First-principles data

Calculations on W2S3I2Br2 (P1) with rev-vdW-DF2 yield a volume of 29 Å³ per atom. With DFT-r2SCAN, we obtain for Ni2SiGe (Fm-3m) (at 12 GPa) a volume of 11 Å³ per atom. With DFT-r2SCAN, we obtain for Cs2LiAlH6 (Fm-3m) a volume of 15 Å³ per atom. Calculations on K3Ag3SbAs (R3m) (at 6 GPa) with DFT-r2SCAN yield a volume of 25 Å³ per atom. With rev-vdW-DF2, we obtain for Y2AuMg (Fm-3m) a volume of 24 Å³ per atom. With rVV10, we obtain for HfPt2Se5Te (P3m1) (-1.5% biaxial strain in the (0001) plane) a volume of 24 Å³ per atom. With PET-MAD-S 1.6 (machine-learned potential), we obtain for TiSiP (P4/nmm) (+1.5% uniaxial strain along [110]) a volume of 15 Å³ per atom. Calculations on Y4N3 (R-3m) (at 4 GPa) with DFT-PBEsol yield a volume of 16 Å³ per atom. Calculations on SnPTe3 (R-3) with rev-vdW-DF2 yield a volume of 31 Å³ per atom. With DFT-HSE06, we obtain for FeCoMn (Pnma) (+2% uniaxial strain along [010]) a volume of 10 Å³ per atom. Calculations on GeSi2 (P-3m1) with DFT-HSE06 yield a volume of 21 Å³ per atom. Calculations on LaPS (Pnma) (+3% uniaxial strain along [100]) with DFT-HSE06 yield a volume of 23 Å³ per atom.